4H-SiC (P6₃mc), (Cl_C + Ti_Si) complex, 4H, charge state -1, spin 1, kk configuration on C and Si sites, near-Cs symmetry by PBEsol on HSE06 geometries -> total spin-up minus spin-down population of the C atoms 0.39 electrons, total spin-up minus spin-down population of the Cl atoms 0.08 electrons, total spin-up minus spin-down population of the Si atoms 0.51 electrons, total spin-up minus spin-down population of the Ti atoms 1.03 electrons